formula & system & functional & remark & log10 of the uptake rate on Ru(0001) over that on SiOCH (250 °C) & log10 of the uptake rate on Ru(0001) over that on SiOCH (350 °C) \\
\hline
pristine Ru(0001) against a methylated amorphous SiO$_{2}$ model of SiOCH bearing 2.8 Si-CH$_{3}$ and 1.4 OH groups per nm² & initial uptake of bis(ethylcyclopentadienyl)ruthenium after the inhibitor chlorotrimethylsilane (100 Pa; a layer with a one-molecule gap in each cell wherever it stays), partial pressure of the precursor: 10 Pa & transition-state theory on rev-vdW-DF2//r2SCAN+rVV10 (no better than guessing on published processes) & this method missed its lab check on sticking probabilities; first steps on ideal surfaces, not a film's selectivity; one patch of a glass that a learned potential made; the slab may have a lower form; this approach missed its lab check on selectivity; uptake on Ru(0001) may be too high; uptake on SiOCH may be too high & 17.8 & 15.0 \\